Simulation summary

DFT (r2SCAN) gives Ir on the Si site in α-quartz O2Si in No. 154 (spin-polarized, total moment 3 μB at charge state 0 and 2 μB at charge state -1, not the lowest-energy structure but a metastable one at charge state -1) (remark: from an extrapolated curve; such barriers missed their lab check, and real ones can be far lower) a classical barrier to electron trapping by the defect in charge state 0, from configuration-coordinate curves of 1.37 eV.
DD-r²SCAN gives Re on the Si site in β-N4Si3 in No. 176 (total spin moment of 1 μB in the -2 charge state and 0 μB in the -3 charge state) (remark: one charge is never the lowest (negative U); such barriers missed their lab check, and real ones can be far lower) a classical barrier to electron trapping by the defect in charge state -2, from configuration-coordinate curves of 1.04 eV and a Marcus electron-capture barrier, q = -2 of 0.89 eV.